Computed values

1. bare surface of amorphous InGaZnO4, band of the Al-O stretch of O bonded to Al and two Zn (one mode per cell) at the reacting site after the step AlMe2* → AlMe* + Me* (earlier: AlMe3 monomer dissociates at its bond to Me), 1.2 nm² cell: GGA-PBEsol (remark: such values missed their lab check in r2SCAN+rVV10; one small patch, and a learned potential made the glass; the product may have lower forms) wave number (harmonic) 819 cm⁻¹
2. Sc:Hf0.5Zr0.5O2 in the antipolar Pbca phase, 12.5 cation% Sc, with compensating V_O on 3.12% of O sites, clamped to the polar phase's (001) plane at +2% biaxial strain, in its own lowest orientation, one quasi-random Hf14Zr14Sc4O62 cell: r2SCAN+rVV10 (remark: not checked against measurements) computed band gap (counting any defect levels) 4.10 eV
3. CH3OH on Rh(111) + 2.5 Me-amd/nm² precoverage, 1.57 nm² cell, Me-amd: N,N'-dimethylacetamidinate: rev-vdW-DF2 (remark: this method missed its lab check on clean surfaces) ΔE_ads (negative for stable adsorption) -0.74 eV
4. amorphous In-Zn oxide (In:Zn = 1:3), In atom (with a share of the trapped electrons; neighbours O at 2.14, 2.19 and 2.22 Å; nearest metal In at 2.86 Å; 1.79 Å from the defect) at an O vacancy (charge 0; the missing O was bonded to 3 In and 1 Zn; nearest metals In at 1.8 Å, In at 2.0 Å, Zn at 2.5 Å, In at 2.7 Å and In at 3.5 Å): r²SCAN (remark: not checked against measurements; a learned potential made the glass; it may ionize in a larger cell; with the core hole its sign may differ) initial-state indium 1s core-electron binding energy minus its mean value in the film without defects 0.27 eV, initial-state contribution to the In 1s binding energy shift, referenced to the same atom with no defect present 0.29 eV
5. bare m-HfO2(001) surface, surface O atom (bonded to Hf, and to O of the adsorbate; 0.3 Å above the adsorbate-free surface's top heavy atom) beside intact adsorbed O3, coverage 0.95 per nm²: r2SCAN on r2SCAN+rVV10 geometries (remark: the surface is metastable, as it has a lower form; at best metastable, as a reacted form is lower; a bond of the surface opens) ground-state QTAIM charge of O -0.66 e
6. amorphous phase of In-Ga-Zn-O with 3:2:1 cation stoichiometry, O atom (bonded to 2 Ga and 1 Zn; 2.99 Å from the defect) at interstitial H (charge -1; as H on metal; nearest metals Zn at 1.7 Å, Zn at 1.8 Å, Ga at 3.1 Å, Zn at 3.1 Å and Ga at 3.2 Å): r²SCAN (remark: such values missed their lab check; a learned potential made the glass; usually not the lowest form at this charge) ¹⁷O quadrupole coupling constant (C_Q) 6.07 MHz, electric-field-gradient (EFG) asymmetry η 0.52
7. the aqueous oxidation of the Ge-Ge bond of Ge(GeH3)2(OH)-GeH3 (a cluster model of germanium) by H2O2, 3 further explicit waters, etchant at 1 mol/L, one-step oxidation: LC-ωPBE-D3(BJ)/SMD//B3LYP-D4 (remark: this method missed its lab check) TS free energy vs. isolated reactants (2 new Ge-O bonds, Ge-Ge and O-O cleaved) at 25 °C 174.7 kJ/mol
8. SiH(NMe2)3 adsorbed on α-cristobalite SiO2(101) with 4.9 F per nm², coverage 0.61 per nm², intact: RPBE-D3//r2SCAN+rVV10 (remark: not checked against measurements) binding energy to the surface (negative if bound) -0.55 eV
9. cubic NiSi2 (Fm-3m), free-standing (111) nanofilm (thickness 0.62 nm), 6 atomic layers, both faces Si-terminated and cut 0.78 Å above the next Ni layer, with 8 H atoms/nm² adsorbed in an ordered layer on the top face, 300 K, current along [1-21]: RPBE on rescaled r2SCAN geometries (remark: not checked against measurements) majority-spin ballistic conductance fraction G_maj/(G_maj + G_min) 39 %
10. Sn in place of one Si atom 5.0 Å below the Ni/Si-terminated NiSi(010) surface, axes b < a < c: RPBE on rescaled rev-vdW-DF2 geometries (remark: the same calculation in rev-vdW-DF2 missed its lab check on pure metals) substitutional energy of Sn at the Si site (reference states: crystalline α-Sn and Si) 1.40 eV
11. first TS, Si-Si cleavage of SiH(SiH3)2-SiH3 (Si cluster) by F⁻, aq., 2 further explicit waters, etchant at 1 mol/L, associative path; at this point: Si-F forms: B3LYP-D4/C-PCM Si–Si_LG distance (LG: leaving group) 2.415 angstrom, imaginary-mode frequency νi (magnitude) 88 cm⁻¹, bond-forming Si–F distance 2.115 angstrom, ∠(forming bond, bond to LG) 177 degrees
12. AlCl(ads) on RuAl(110) with Al/Ru termination: rev-vdW-DF2 (remark: this method missed its lab check) ΔE_ads (negative for stable adsorption) -3.02 eV, formation energy w.r.t. Al(s) + HCl(g) + H2(g) -2.63 eV
13. Si on C's site near the interface of SiO2 on the polar faces of 4H-SiC (model 3), 0.5 Å into the 4H-SiC from interface 2, the C face, (000-1), of 4H-SiC against SiO2, at a site bonded to 4 Si: HSE (remark: one site in one model) total spin magnetic moment (q = +1) 1 μ_B, distance from the Si atom to its nearest bonded neighbor, O, in the +1 charge state 1.598 angstrom, net atomic charge on the Si atom from IAO population analysis, charge state +1 0.56 e, maximum Hirshfeld spin moment on a single atom (Si), charge state +1 0.25 μ_B
14. rhombohedral PtCoO2 (R-3m), delafossite structure, in shear on (0001) along [0-110], other stresses relaxed: r²SCAN (remark: run without spin, though a magnetic state lies lower at the highest stress) frequency of the softest non-translational phonon mode in a small supercell under 35% shear strain (negative values denote imaginary modes) 2.84 THz
15. cubic PbS(111) surface (Fm-3m), 17.3 Å slab, relaxed in the 1×1 cell, cut between atomic planes 1.73 Å apart, with Pb outermost on one side and S on the other, on the side cut with S outermost, for the outermost S atom: r²SCAN (remark: may depend on the slab's thickness) outward relaxation relative to the bulk-terminated position 0.17 angstrom, lateral atomic relaxation from the bulk-truncated position 0.00 angstrom, Bader effective charge Q -0.75 e, shortest sulfur-lead distance 2.754 angstrom, atomic moment μat 0.13 μ_B
16. amorphous phase of In-Ga-Zn-O with 1:3:2 cation stoichiometry, H atom (neighbours Zn at 1.76 Å (which has 3 O), Zn at 1.80 Å (3 O), Ga at 2.15 Å (5 O); nearest O at 2.70 and 2.73 Å) at an O vacancy holding two H (charge +2; as one H on metal and a hydroxyl; the missing O was bonded to 1 Ga and 3 Zn; nearest metals Zn at 1.8 Å, Zn at 1.9 Å, Ga at 2.2 Å, Zn at 2.9 Å and Ga at 3.3 Å): LAK on r2SCAN geometries (remark: such values missed their lab check, which had only other elements; a learned potential made the glass) ²H quadrupole coupling constant C_Q -0.038 MHz, electric-field-gradient (EFG) asymmetry η 0.23
17. N on O's site in amorphous In-Ga-Zn oxide (In:Ga:Zn = 3:1:2), at an O site originally bonded to Zn at 1.93 Å, In at 2.17 Å, Zn at 2.22 Å, In at 2.26 Å: HISS (remark: a learned potential made the glass; not checked against measurements, and a related check on crystals missed; a single hole may be bound too weakly; one site in one model; includes a lasting rearrangement of the glass) E_CBM - E(+1/0) 1.08 eV, E(+1/0) - E_VBM 1.79 eV
18. amorphous phase of In-Ga-Zn-O with 10:1:1 cation stoichiometry, O atom (bonded to 3 In at 2.02 to 2.18 Å), defect-free, quenched sample 5: r²SCAN (remark: such values missed their lab check; a learned potential made the glass) ¹⁷O quadrupole coupling constant (C_Q) 2.33 MHz, electric-field-gradient (EFG) asymmetry η 0.78
19. HfZrO4 (Pc), Y on Hf's site next to a vacancy of O, polar orthorhombic phase, Hf and Zr in alternate (001) planes, charge 0, spin 1/2, on the O site with 2 Hf and 1 Zr at a mean 2.11 Å, about C1 symmetry, nucleus: O with 1 Hf at 2.00 Å, 1 Zr at 2.12 Å and 1 Y at 2.24 Å, 3.17 Å from the atom with the most spin: r2SCAN on HSE06 geometries (remark: in a test radical the isotropic part was over 25% off the all-electron value) isotropic ¹⁷O hyperfine constant A_iso -9.03 MHz, uniaxial hyperfine constant b of the oxygen-17 nucleus (A∥ = a + 2b) -2.30 MHz
20. Si(001)-2×1 with adsorbed H on all spectator sites, band of the Ge-H stretch of GeH bonded to three Si (one mode per cell) at the reacting site after the step H2O(g) → OH* + H* (at the two atoms of one dimer (bare Si and bare Ge)), 2.4 nm² cell: r2SCAN+rVV10 (remark: the product may have lower forms) wave number (harmonic) 2079 cm⁻¹, Morse estimate of the anharmonic vibrational wave number 1999 cm⁻¹, ω_harm (D in place of H) 1480 cm⁻¹
21. cubic Y2O3, vanadium-on-Y substitution, on the Y site with 6 O neighbours at a mean 2.28 Å, net spin 2 μB at charge 0 and 3 μB at charge -1: HISS (remark: such barriers missed their lab check, and real ones can be far lower) classical thermal barrier for electron capture from the 1D configuration-coordinate model, starting charge state 0 0.05 eV, Marcus activation energy for electron capture by the defect in charge state 0 0.04 eV
22. cubic In2O3, Te-on-O substitution, charge +1, spin 1/2, about C1 symmetry, nucleus: O with 3 In at 2.18 to 2.22 Å and 1 Te at 2.25 Å, 2.25 Å from the atom with the most spin: DD-PBE0 on HSE06 geometries (remark: this charge is never the stable one) isotropic ¹⁷O hyperfine constant A_iso -153 MHz, uniaxial hyperfine constant b of the oxygen-17 nucleus (A∥ = a + 2b) -41.3 MHz, oxygen-17 quadrupole coupling constant (QCC) -4.20 MHz, atomic spin population (Voronoi partitioning) 0.260 electrons
23. gaseous B(SiCl3)Cl2, name: dichloro(trichlorosilyl)borane: binary-encounter-Bethe (BEB) theory on G0W0 levels//ωB97X-D3(BJ) (remark: not checked against measurements) 100 eV total electron ionisation (EI) cross-section 20.0 Å², 200 eV total electron ionisation (EI) cross-section 15.3 Å², 500 eV total electron ionisation (EI) cross-section 8.72 Å², 1000 eV total electron ionisation (EI) cross-section 5.21 Å²
24. amorphous GeO2 network, reaction Ge-O + HBr → Ge-Br + H-O of one molecule with one Ge-O bond, at one 1.74 Å bond picked for a low transition state, with the attacked Ge bonded to 4 O, and the leaving O to 2 Ge at an angle of 131° to the bond, in the product: r2SCAN+rVV10 (remark: a learned potential made the glass; the attacked bond doesn't fully break) partial charge of the attacked germanium from Bader analysis 2.35 e, QTAIM charge of the leaving O atom -1.31 e, Bader charge of the bromine from the molecule -0.48 e, partial charge (Bader) on the transferred H 0.68 e